formula	system	functional	frequency below which heat is carried (50%) [cm-1]	frequency below which heat is carried (90%) [cm-1]
double perovskite CaBa2TeO6	calculated at 600 K	r2SCAN	79	291